First-principles data

Ga2RuO6 (P321) was studied in r2SCAN meta-GGA, where its ρ equals 6.03 g cm⁻³, its formation energy with respect to competing phases equals 81 meV/atom, its cohesive energy Ec equals 4.70 eV/atom and its DOS(EF) equals 0.19 per eV per atom.